Computed values

- copper nickel oxide (Cu3NiO6) [Cmmm], (221) slab: DFT (r2SCAN) surface energy γ 1.0 J/m^2
- Ti2PbGeO6 [R3]: r2SCAN, for one domain at 0 K magnitude of the longitudinal piezoelectric coefficient d33 along c 38.0 pC/N
- Zn3Ge2Te5 [R3m]: hybrid DFT (HSE06) theoretical VBM–CBM gap 1.2 eV
- SrCdO2 [Pmmn]: DFT (r2SCAN) shear modulus 45 GPa, Young's modulus E 119 GPa
- calcium hafnium oxide (CaHfO3) [R3c]: DFT (r2SCAN) shear modulus 86 GPa, Young's modulus E 221 GPa
- Y-Pd-Zn compound YPd5Zn2 [I4/mmm], spin-orbit: if heavy: DFT (r2SCAN) 300 K resistivity of 8-nm-wide square nanowires from r2SCAN, corrected for spin-orbit interaction where applicable 28.8 micro-ohm cm
- ordered MgHfTe2I0.5Br1.5 [P3m1]: r2SCAN+D4 shear modulus 13 GPa, Young's modulus E 32 GPa
- protactinium carbide (Pa3C) [Immm]: Meep, on r2SCAN wire-grid polarisation extinction ratio for 248 nm light 26.4 dB, wire-grid polarizer transmittance at 248 nm 51 %